DFT results

CO(ads) on Co(0001) was studied in rev-vdW-DF2, where its minimum bond length from adsorbed-species carbon to surface cobalt equals 1.97 angstrom and its intramolecular C–O bond length of the adsorbed species equals 1.19 angstrom.